Computed values

Within r²SCAN+rVV10, CuC5N2H5I (P-1) is found to have a dNN(C–H) of 1.08 Å, a dNN(C–N) of 1.33 Å, a dNN(Cu–N) of 1.99 Å and a dNN(Cu–I) of 2.59 Å. Within r²SCAN shifted to the HSE06 gap, Mg2PaOsO8 (Cmmm) is found to have a calculated E_onset − Eg of 0.45 eV, a direct absorption onset at α = 10 μm⁻¹ of 1.95 eV and an ideal solar cell efficiency for a 0.5 μm thick absorber with direct absorption only of 19.0 %. BaTaTeO6 (P-31c) was studied in DFT-r2SCAN, where its avg. Bader charge (Ba) equals 1.72 e, its avg. Bader charge (Ta) equals 2.93 e, its avg. Bader charge (Te) equals 2.89 e and its avg. Bader charge (O) equals -1.26 e. Within r²SCAN+rVV10, RbAc2I7 (Cmmm) is found to have an avg. Bader charge (Rb) of 0.92 e, an avg. Bader charge (Ac) of 2.05 e and an avg. Bader charge (I) of -0.72 e. Zr5TaZn4 (P4/mmm) was studied in DFT-r2SCAN, where its avg. Bader charge (Zr) equals 1.07 e, its avg. Bader charge (Ta) equals -0.99 e and its avg. Bader charge (Zn) equals -1.09 e. Within r²SCAN+SOC, Bi2S3 (C2/m) is found to have a SOC-corrected r2SCAN band gap of 0.92 eV. In the lab, Bi2S3 (orthorhombic, Pnma) shows a band gap of 1.3 eV. CrMn2 (P-3m1) was studied in DFT-r2SCAN, where its EFG tensor eigenvalue Vzz for Cr equals 0.12 ×10²¹ V/m², its ηQ(Cr) equals 0.00, its Cr NQCC (absolute value) equals 0.423 MHz, its highest Cr NQR frequency equals 0.212 MHz, its EFG tensor eigenvalue Vzz for Mn equals -0.24 ×10²¹ V/m² and its ηQ(Mn) equals 0.00. Within DFT-r2SCAN, Nd3B2N4 (Immm) is found to have an ε1 at 633 nm of 6.1 and an imaginary part of the dielectric constant at a wavelength of 633 nm of 3.0. SrNi2Ge (P63/mmc) was studied in DFT-r2SCAN, where its average atomic basin volume of strontium from Bader analysis equals 20.3 Å^3, its average atomic basin volume of nickel from Bader analysis equals 17.0 Å^3 and its average atomic basin volume of germanium from Bader analysis equals 21.8 Å^3. Within DFT-HSE06, germanium telluride (GeTe) (P3m1) is found to have a calculated Eg (with SOC) of 0.00 eV. Measurements on GeTe (amorphous) find an optical gap of 0.5 eV (300 K, photon energy where absorption coefficient is 100 cm-1, optical absorption). Ti4CuGa5 (P4/m) was studied in DFT-r2SCAN, where its avg. Bader charge (Ti) equals 1.04 e, its avg. Bader charge (Cu) equals -0.42 e and its avg. Bader charge (Ga) equals -0.75 e. Within DFT-r2SCAN, Ta2Nb2Pd (I4/mmm) is found to have a free-carrier plasma energy without interband screening of 4.68 eV, an unscreened plasma energy (minimum over polarisation directions) of 4.03 eV, a lowest plasmon frequency of 12.82 eV, a negative of the ratio of the real to the imaginary part of the permittivity at 633 nm of 0.29, a total solar absorptance of an opaque surface of 33 % and a visible light transmission (VLT) through a 10 nm film of 18 %. NaCaNi (P-3m1) was studied in DFT-r2SCAN, where its E_form equals -0.07 eV/atom. Within DFT-r2SCAN, Mn4Sb3 (C2/m) is found to have a dNN(Mn–Sb) of 2.74 Å. Pd6AgAu5 (P2/m) was studied in DFT-r2SCAN, where its reflectance at a wavelength of 450 nm equals 50 %, its reflectance at a wavelength of 550 nm equals 56 %, its reflectance at a wavelength of 633 nm equals 60 % and its reflectance at a wavelength of 650 nm equals 61 %. Ba2PdAg2 (C2/m) was studied in DFT-r2SCAN, where its Ba 5p PDOS per atom integrated over occupied states equals 6.0, its barycentre of the filled part of the Ba 5p band referenced to the Fermi energy equals -14.13 eV, its Pd 4d PDOS per atom integrated over occupied states equals 9.7, its barycentre of the filled part of the Pd 4d band referenced to the Fermi energy equals -2.38 eV, its Ag 4d PDOS per atom integrated over occupied states equals 9.9 and its barycentre of the filled part of the Ag 4d band referenced to the Fermi energy equals -4.89 eV. NbV2Ga2 (P4/mbm) was studied in DFT-r2SCAN, where its imaginary part of the interband dielectric function at 0.5 eV equals 48, its imaginary part of the interband dielectric function at 0.75 eV equals 42, its imaginary part of the interband dielectric function at 1 eV equals 36, its imaginary part of the interband dielectric function at 1.25 eV equals 31, its imaginary part of the interband dielectric function at 1.5 eV equals 29 and its imaginary part of the interband dielectric function at 2 eV equals 23. Within DFT-r2SCAN, ZrSnO4 (C2/c) is found to have an energy above hull (E_hull) of 67 meV atom⁻¹, a cohesive energy of the solid of 6.12 eV/atom, a volumetric mass density of 6.61 g/cm³ and a ΔHf (incl. SOC) of -2.735 eV/atom. Within r²SCAN shifted to the HSE06 gap+SOC, PoCl3F (C2/m) is found to have a long-wavelength refractive index of 2.10, a high-frequency relative permittivity of 4.40, a refractive index at 589 nm of 2.23, a Δn(λ → ∞) of 0.370, a birefringence (λ = 589 nm) of 0.493 and an Abbe value of 9.9. Within DFT-r2SCAN, Cu4Se3 (Fd-3m) is found to have a dNN(Cu–Se) of 2.35 Å. Cr3Rh3Ir2 (Immm) was studied in DFT-r2SCAN, where its average interband dielectric loss factor ε″ over the 800–2500 nm band equals 74. FrAs4O6I (P6/mmm) was studied in DFT-r2SCAN, where its r2SCAN Eg w/o SOC equals 2.98 eV. Within DFT-r2SCAN, TbGa6 (P4/nbm) is found to have a Tb 5d contribution to N(EF) in states per eV per Tb atom of 0.23, a Ga 4s contribution to N(EF) in states per eV per Ga atom of 0.028 and a Ga 4p contribution to N(EF) in states per eV per Ga atom of 0.082. Within DFT-r2SCAN, Sr2Cu6Ge2P3 (I4/mmm) is found to have an ε1 at 633 nm of 5.0 and an imaginary part of the dielectric constant at a wavelength of 633 nm of 11.